First-principles data

We ran r²SCAN on Pt2Zn (P2/m) and found that its average volume per atom is 14.6 Å3/atom.
When Th2NS (R-3m) is calculated with r²SCAN, the average volume per atom is 20.2 Å3/atom.